DFT results

r²SCAN predicts that CaIrZn2 in Pnma, #62 has a shear modulus of 26 GPa and a Young's modulus of 69 GPa.
r²SCAN predicts that Pd5Au5In2 in C2/m, #12 has a density of 14.47 g/cm³, an energy above competing phases of 31 meV/atom, a cohesive energy of 3.85 eV/atom and a states at Fermi level of 0.33 per eV per atom.